Calculated properties

Within r2SCAN meta-GGA, B4Ti2V (Immm, orthorhombic) is found to have a mean interband ε2 from 800 to 2500 nm of 34.
Within r2SCAN+rVV10, BaAg2BiAs (P4/nmm) is found to have a mean interband ε2 from 800 to 2500 nm of 13.
Within r2SCAN meta-GGA, CaYGa3 (Cmcm) is found to have a mean interband ε2 from 800 to 2500 nm of 20.
Within r2SCAN meta-GGA, hafnium (Fmm2, orthorhombic) is found to have a mean interband ε2 from 800 to 2500 nm of 41.
Be12Co (I4/mmm, tetragonal) was studied in r2SCAN meta-GGA, where its mean interband ε2 from 800 to 2500 nm equals 26.
Au4PdSr (F-43m, cubic) was studied in r2SCAN meta-GGA, where its mean interband ε2 from 800 to 2500 nm equals 37.
LaMg2Ru (Pnma, orthorhombic) was studied in r2SCAN meta-GGA, where its mean interband ε2 from 800 to 2500 nm equals 27.
CMo2PrSi2 (P4/mmm, tetragonal) was studied in r2SCAN meta-GGA, where its mean interband ε2 from 800 to 2500 nm equals 30.
Within r2SCAN meta-GGA, LaOTl (P4/nmm, tetragonal) is found to have a mean interband ε2 from 800 to 2500 nm of 11.
Within r2SCAN meta-GGA, Ta2Cr3Al (R-3m) is found to have a mean interband ε2 from 800 to 2500 nm of 47.
Within r2SCAN meta-GGA, B2NdRu2 (Fddd, orthorhombic) is found to have a mean interband ε2 from 800 to 2500 nm of 26.
Within r2SCAN meta-GGA, CuHfPtRu (Pmmm, orthorhombic) is found to have a mean interband ε2 from 800 to 2500 nm of 25.
Within r2SCAN meta-GGA, Ca2Ga6La (P6/mmm, hexagonal) is found to have a mean interband ε2 from 800 to 2500 nm of 25.
Within r2SCAN meta-GGA, CuAu8Sn2 (Immm) is found to have a mean interband ε2 from 800 to 2500 nm of 54.
SbSn3Te4Y8 (R-3m, rhombohedral) was studied in r2SCAN+rVV10, where its mean interband ε2 from 800 to 2500 nm equals 8.5.
Hf3Pd12Y (P4/mmm, tetragonal) was studied in r2SCAN meta-GGA, where its mean interband ε2 from 800 to 2500 nm equals 6.1.
Tb4ZrAl15 (R-3m) was studied in r2SCAN meta-GGA, where its mean interband ε2 from 800 to 2500 nm equals 44.
Within r2SCAN meta-GGA, Rb2AgPbF6 (Fm-3m) is found to have a mean interband ε2 from 800 to 2500 nm of 3.7.
Al3Ni2PtZr3 (P-62m, hexagonal) was studied in r2SCAN meta-GGA, where its mean interband ε2 from 800 to 2500 nm equals 35.
Within r2SCAN meta-GGA, MgIr2B2 (Fddd) is found to have a mean interband ε2 from 800 to 2500 nm of 18.
Bi4Sc3Zr (Cmmm, orthorhombic) was studied in r2SCAN+rVV10, where its mean interband ε2 from 800 to 2500 nm equals 13.
Mg2Rh2Si (P4/mbm, tetragonal) was studied in r2SCAN meta-GGA, where its mean interband ε2 from 800 to 2500 nm equals 8.7.
SrRuPdAs2 (I-4m2) was studied in r2SCAN meta-GGA, where its mean interband ε2 from 800 to 2500 nm equals 21.
Pd5Zn (Cmmm, orthorhombic) was studied in r2SCAN meta-GGA, where its mean interband ε2 from 800 to 2500 nm equals 50.